DFT results

We ran DD-r2SCANH with spin-orbit coupling on Ag<sub>2</sub>TeCl<sub>6</sub> (space group P-31m) and found that its calculated band gap is 2.40 eV.
We ran r²SCAN on Sr<sub>2</sub>Ir<sub>3</sub>Ge (space group R-3m) and found that its density is 11.98 g/cm³, its cohesive energy is 5.22 eV/atom and its states at Fermi level is 0.53 per eV per atom.